Calculated properties

crystal, space group, system, method, remark, result
baddeleyite-type HfO2, -, "N in an interstitial position, N↑ − N↓ equivalent to 0 μB at q = -1 and 1 μB at q = -2", HISS, one charge is never the lowest (negative U), mass-weighted displacement ΔQ between the charge states (-1/-2) 6.32 amu^½ Å; largest displacement of an atom between the charge states (-1/-2) 0.77 Å
gas-phase dissociation MoCl(OEt) → MoCl + OEt, -, -, CCSD(T)//ωB97X-D3(BJ), not checked against measurements; a structure keeps a stray imaginary mode, bond dissociation energy at 0 K 3.69 eV
zinc blende InP, -, "O at the P position adjacent to O at the P position, lowest-energy structure taken separately for each charge", HSE06, -, lowest principal value of the elastic dipole (positive if it expands the crystal) (charge 0) -20.7 eV; middle principal value of the elastic dipole (positive if it expands the crystal) (charge 0) -15.9 eV; highest principal value of the elastic dipole (positive if it expands the crystal) (charge 0) -8.7 eV
the reaction TiI4* → TiI3* + I* on Si-terminated C54-TiSi2(111) precovered with 10.3 Cl per nm², -, 1.36 nm² cell, harmonic transition-state theory on r2SCAN+rVV10//rev-vdW-DF2, "the same calculation in rev-vdW-DF2 missed its lab check on clean surfaces' barriers; the surface itself rearranges; the layer rearranges into a lower form than its reference; it may split as it lands; the layer has a lower arrangement that the search missed; counts from the reactant's rearranged layer; the top may be too high, as its layer is in a higher form than the reactant's; may include a further rebuilding of the surface; may be too fast, as any rise to the separated fragments isn't counted", log10 of the forward rate constant in s⁻¹ (200 °C) -3.7; log10 of the forward rate constant in s⁻¹ (300 °C) -0.9; log10 of the forward rate constant in s⁻¹ (400 °C) 1.0
CHNH* dissociation into CH* and NH* on Mo(321), -, -, r2SCAN+rVV10//rev-vdW-DF2, the same calculation in rev-vdW-DF2 missed its lab check, activation barrier from the adsorbed reactant 0.60 eV
aqueous half-reaction [Cu(C2H3N)(H2O)5]²⁺ + e⁻ ⇌ [Cu(C2H3N)(H2O)3]⁺ + 2 H2O, -, "ligand, in any protonation state: acetonitrile", ωB97M-V/C-PCM//B3LYP-D4 with no outer waters and a literature proton hydration energy, the same calculation in ωB97M-V/SMD missed its lab check, standard reduction potential vs SHE 1.14 V
"gallium zinc oxide (amorphous, 1 Ga per 2 Zn)", -, "Zn atom (bonded to 4 O; 3.68 Å from the defect) at an O vacancy holding two H (charge 0; as two H on metals; the missing O was bonded to 1 Ga and 3 Zn; nearest metals Zn at 1.6 Å, Ga at 1.9 Å, Zn at 1.9 Å, Zn at 3.0 Å and Zn at 3.2 Å)", LAK on r2SCAN geometries, such values missed their lab check; a learned potential made the glass, quadrupole coupling C_Q of ⁶⁷Zn 10.3 MHz
second intermediate in Si–O bond cleavage of Si(OH)2F-OSi(OH)3 (SiO2 cluster model) by HF in water, -, "3 further explicit waters, etchant at 1 mol/L, associative path; at this point: adduct", ωB97M-V/SMD//B3LYP-D4, -, Si-O Wiberg bond order (bond to the leaving group) 0.40; intrinsic atomic orbital charge on the central Si 1.99 e; intrinsic atomic orbital charge on the leaving O -0.88 e
gaseous Ag(dmap), -, dmap: 1-dimethylamino-2-propoxo, PBE0-D3(BJ), -, dipole moment 5.02 D; HOMO energy -5.59 eV; calculated HOMO-LUMO gap 3.54 eV; zero-point energy 448.6 kJ/mol; standard entropy at 298 K 420 J/(mol K); harmonic wavenumber of the strongest infrared band 2979 cm-1
polar orthorhombic (Pca21) ZrO2 with Ba on 3.12% of the cation sites and compensating vacancies on 1.56% of the O sites, -, "-2% biaxial strain relative to the polar phase's (001) plane, lowest-energy orientation for this phase, one Zr31BaO63 SQS cell", PBEsol, not checked against measurements, energy relative to the polar Pca21 film -21.9 meV per formula unit
2H-MoSe2, "P63/mmc, hexagonal", Sb at the Mo position, HSE06, this method missed its lab check, highest stable charge 0.00 e
trigonal YOF, -, "H in an interstitial position, μ_i = μ_i(pure element) for every species", r2SCAN with HSE06 band edges, a lower state may be missing; not checked against measurements, formation energy with Fermi level in mid gap 0.76 eV; most stable charge with Fermi level in mid gap 1 e
cation-codoped polar orthorhombic ZrO2 containing Y (6.25% of cation sites) and Ta (6.25% of cation sites), -, "+2% biaxially strained (001) film, disorder represented by a single Zr28Y2Ta2O64 SQS, concerted polarization flip, polar and spacer layers exchanging roles", HSE06 on r2SCAN+rVV10 geometries, "not checked against measurements; the path passes a structure below both polar states; may be too low, as this method's own top may lie elsewhere", switching barrier 0.3 meV per formula unit
gas-phase reaction of PtCl2(CO) with H2O giving the oxidative-addition product PtH(OH)Cl2(CO), -, -, CCSD(T)//ωB97X-D3(BJ), "the same calculation in ωB97M-V missed its lab check on activation energies; its basis overbinds saddles with such heavy atoms, so the barrier is probably too low", "activation enthalpy at 298 K (from separated reactants, singlet path) 78.3 kJ/mol"
bare Co(0001) slab, -, "reaction [C5H7O2]* + Ru(tmm)(CO)3 → [C5H7O2]Ru(tmm)(CO)2* + CO (Ru(tmm)(CO)3 = tricarbonyl(trimethylenemethane)ruthenium) at a full inhibitor layer of acetylacetone (enol) (bound by Hacac → C5H7O2* + ½ H2; 2.7 per nm²), in-plane cell area 1.47 nm²", optB88-vdW//r2SCAN+rVV10, not checked against measurements; the separated products may be too high, reaction energy (from the separated reactants to the separated products) 1.17 eV
NbNiSi, Pnma, "r2SCAN structure, axes b < a < c", LAK, -, ballistic conductance per area (across the (001) plane) 0.405 ×10¹⁵ S/m²; ballistic conductance per area (across the (100) plane) 0.497 ×10¹⁵ S/m²; ballistic conductance per area (across the (010) plane) 0.337 ×10¹⁵ S/m²; ballistic conductance per area (across the (110) plane) 0.372 ×10¹⁵ S/m²; ballistic conductance per area (across the (101) plane) 0.458 ×10¹⁵ S/m²; ballistic conductance per area (across the (011) plane) 0.359 ×10¹⁵ S/m²
gas-phase reaction ReCl3 → ReCl2 + Cl, -, -, PBE0-D3(BJ), a ground state's spin is unsure, Re-Cl distance to the leaving ligand in the reactant 2.242 Å; total Wiberg-Mayer bond order to the leaving ligand 0.95; relaxed force constant of the bond that breaks 241 N/m; Bader charge on the leaving ligand in the reactant -0.47 e; electronic dissociation energy to unrelaxed fragments 355 kJ/mol
Langmuir–Hinshelwood step cyclo[C(CHCH2)CHCHCHCH](a) + O(a) → cyclo[C(CHCH)CHCHCHCH](a) + OH(a) over Ir(211), -, -, optB88-vdW//rev-vdW-DF2, not checked against measurements, reaction energy (each species adsorbed separately) 0.46 eV
aqueous Si–N bond cleavage in Si(NH2)F2-NH2 (Si3N4 cluster model) by H2O with the assistance of H3PO4, -, "plus 3 explicit H2O, etchant conc. 1 M, proceeding associatively", r2SCAN-D4/SMD//B3LYP-D4, this method missed its lab check, "Gibbs energy of the seventh transition state relative to the separated reactants (Si-N breaks, 25 °C) -35.5 kJ/mol; Gibbs energy of the product complex relative to the separated reactants (25 °C) -103.1 kJ/mol"
one added water molecule (whole or as two hydroxyls) in amorphous In-Ga oxide (In:Ga = 2:1), -, "at a site beside a void where it rests at charge 0 as two hydroxyls, with O bonded to Ga at 1.91 Å, In at 2.25 Å, and O bonded to In at 2.09 Å, In at 2.13 Å", DD-PBE0, "a learned potential made the glass; not checked against measurements, and a related check on crystals missed; one site in one model", energy as two hydroxyls less that as the whole molecule -0.75 eV
amorphous In-Ga-Zn-O (In:Ga:Zn = 2:1:1), -, "O atom (bonded to 2 In, 1 Ga and 1 Zn; 2.95 Å from the defect) at interstitial H (charge -1; as H on metal; nearest metals Ga at 1.6 Å, Zn at 2.4 Å, In at 2.7 Å, In at 3.3 Å and In at 3.3 Å)", r²SCAN, "such values missed their lab check; a learned potential made the glass; usually not the lowest form at this charge; the sign means little, as η is near 1", quadrupole coupling C_Q of ¹⁷O -2.99 MHz; field-gradient asymmetry η 0.90
gas-phase ligand exchange Mo(CH2CHCH2)Cp(CO)2 + Zn(C2H5)2 → Mo(C2H5)Cp(CO)2 + Zn(CH2CHCH2)(C2H5), -, -, PW6B95-D3(BJ)//ωB97X-D3(BJ), not checked against measurements, "transition-state enthalpy at 298 K (relative to the separated reactants, singlet path, step 2 of 2) 104.5 kJ/mol"
the reaction AlH(CH3)2Cl* + Ti(CH3)Cl2* → Ti(CH3)2Cl2* + AlH(CH3)Cl* on Al-terminated Al3Ti(110), -, -, harmonic transition-state theory on optB88-vdW//rev-vdW-DF2, the same calculation in rev-vdW-DF2 missed its lab check on barriers, "log10 of the forward rate constant in s⁻¹ (200 °C, per site at unit coverages) 6.7; log10 of the forward rate constant in s⁻¹ (300 °C, per site at unit coverages) 7.7; log10 of the forward rate constant in s⁻¹ (400 °C, per site at unit coverages) 8.4; log10 of the backward rate constant in s⁻¹ (300 °C, per site at unit coverages) 5.0"
gas-phase negative ion formation via e⁻ + GeHBr3 → GeHBr2 + Br⁻, -, -, PBE0-D3(BJ)//ωB97X-D3(BJ), not checked against measurements, thermochemical threshold energy at 0 K -0.01 eV